DFT results

orthorhombic SrAg2SnGe (Imm2, orthorhombic)
functional: r2SCAN meta-GGA
crystallographic density D_x: 7.052 g/cm3
average nearest-neighbor distance ⟨d_NN⟩: 2.806 Å
a-axis lattice constant: 4.264 Å
unit-cell parameter b: 4.536 Å
length of lattice vector c: 12.05 Å
average nearest-neighbor distance at the 4-coordinate Sn site: 2.796 Å